At the AMSET without the carriers' screening of phonons (r²SCAN's bands fitted to HSE06's, with spin-orbit coupling) level, Li$_2$SrZr$_2$N$_4$ [R-3m, #166] (temperature: 300, bands: hse06, carriers: electrons, doping: 19) shows a mobility of electrons at 300 K by AMSET of 132 cm²/(V s), a mobility of electrons at 300 K by AMSET along the second-best axis of 168 cm²/(V s), a share of polar phonons in the pure crystal's scattering of electrons at 300 K of 95 %, a rate at which polar phonons scatter electrons in the pure crystal at 300 K of 24.9 per ps, a mobility with 10¹⁹ electrons per cm³ at 300 K by AMSET of 102 cm²/(V s) and a conductivity with 10¹⁹ electrons per cm³ at 300 K by AMSET of 163 S/cm.